Computed values

GGA-PBEsol predicts that BaCuO6I [P312] has a maximum site-projected spin moment of 0.905 Bohr magnetons. PET-MAD-S 1.6 (machine-learned potential) predicts that the (311) surface of fcc Ir (thickness t = 3.5 Å) has a surface energy of 2.91 J/m². PBEsol+DMFT gives As incorporated on the Fe sublattice (next to 8 Fe) in Fe11Si5 [Pm-3m] (site fraction 1/22) a maximum dynamically screened moment of a d shell in the paramagnetic state of 2.409 Bohr magnetons and a largest instantaneous d-shell magnetic moment of 2.650 Bohr magnetons. GGA-PBEsol predicts that a neutral Ni vacancy defect (next to 9 Co and 3 Ni) in Co13Ni3 [Amm2] (nickel-rich, 32 atoms/cell) has an energy of formation of 2.09 eV. HSE gives V6Cr2Mo3In [Immm] an average volume per atom of 13.8 Å³ per atom. r²SCAN gives the (100) surface of HfVGa [P4/nmm] (thickness t = 3.7 Å) a workfunction of 3.89 eV. r²SCAN+SOC predicts that a neutral Sb vacancy defect (site 4 of 4) in In4GaPSb4 [Cm] (supercell size: 30 atoms, reference: pure elements) (remark: doubtful: it includes the strain energy of another functional's geometry) has an energy of formation of 2.83 eV. r²SCAN predicts that Re incorporated on the Y sublattice in Y2BiO2 [I4/mmm] (site fraction 1/10) has a N(E) within ~0.4 eV of EF of 0.195 states/eV per atom, a spin polarization near the Fermi level of -15.54 % and a net spin magnetization integrated over the cell of 1.05 Bohr magnetons. HSEsol gives BaMg6Al2 [P4/mmm] a N(E) within ~0.4 eV of EF of 0.350 states/eV per atom, a GH of 27.66 GPa, a Young's modulus (Voigt–Reuss–Hill average) of 67.08 GPa, a C11 of 83.42 GPa, a C12 of 7.61 GPa and a C13 of 29.54 GPa. MACE-MPA-0 (machine-learned potential) predicts that YSc3Ru6Ni2 [R3m] has a GH of 49.82 GPa, a Young's modulus (Voigt–Reuss–Hill average) of 135.7 GPa, a highest Gamma-point phonon wavenumber of the calculated cell of 286.4 1/cm, a Sc2Ru3Ni–Y2Ru3Ni mixing energy (R-3m endmembers as reference) of 4.541 meV atom⁻¹, a ν_VRH of 0.362 and a longitudinal acoustic velocity (polycrystalline average) of 5.357 km s⁻¹. r²SCAN predicts that neutral antisite Zn on the Mg sublattice (site 1 of 3) in ordered Mg0.875Zn0.125 [P-6m2] (zinc-rich, 48 atoms/cell) has an energy of formation of 0.07 eV. WC gives La3PAs2 [Immm] a N(E) within ~0.2 eV of EF of 0.110 states/eV per atom. PET-OMAD-S (machine-learned potential) predicts that Ta incorporated on the Bi sublattice in skippenite (Bi2Se2Te) (site fraction 1/14) (remark: doubtful: it includes the strain energy of another functional's geometry) has a substitution energy E_sub of 0.14 eV. GGA-PBEsol predicts that P substituting for O (next to 2 Ta) in Ba2TaRuO6 [P4/mmm] (1 in 24) has a N(E) within ~0.4 eV of EF of 0.335 states/eV per atom, a spin polarization near the Fermi level of -20.34 %, a net spin magnetization integrated over the cell of 3.826 Bohr magnetons and a maximum site-projected spin moment of 0.597 Bohr magnetons. r²SCAN predicts that the (110) surface of BaSr3Pd [Cmc2_1] (thickness t = 7.4 Å) (remark: doubtful: it includes the strain energy of another functional's geometry) has a surface energy of 0.51 J/m². LDA gives the (110) surface of Zr4N [Cmce] (thickness t = 8.4 Å) a workfunction of 2.68 eV. GGA-PBEsol predicts that S incorporated on the Sb sublattice in CaZnSbH [R3m] (site fraction 1/8) has a substitution energy E_sub of -0.42 eV. GGA-PBEsol gives Pt2Co3NiCu6 [Cm] a formation energy of 0.05 eV/atom. r²SCAN+rVV10+SOC gives the (100) surface of Tl2HSBr [P21/m] (12.0 Å film) an ionization potential (IP) of 5.20 eV. vdW-DF3-opt1 gives As incorporated on the Se sublattice (2-fold site) in Ga5P3Se3 [Pm] (site fraction 1/9) (remark: doubtful: it includes the strain energy of another functional's geometry) a substitution energy E_sub of 1.37 eV. r²SCAN+D3(BJ) gives a neutral Nb vacancy defect (site 1 of 2) in Nb6C3N [R3] (periodic cell with 40 atoms) a N(E) within ~0.4 eV of EF of 0.427 states/eV per atom. r²SCAN gives CdNb2O6 [P-31m] a computed VBM–CBM gap of 3.41 eV. PBEsol+SOC predicts that Mo incorporated on the vanadium sublattice in kagome-staircase Ni3V2O8 (site fraction 1/4) has a net spin magnetization integrated over the cell of 10.99 Bohr magnetons, a maximum site-projected spin moment of 1.456 Bohr magnetons and a magnitude of the largest atomic orbital magnetic moment of 0.139 Bohr magnetons. MACE-MPA-0 (machine-learned potential) predicts that neutral antisite vanadium on the Hf sublattice (site 1 of 2) in Hf4VC5 [I4/mmm] (supercell size: 50 atoms, reference: pure elements) has an energy of formation of 1.70 eV.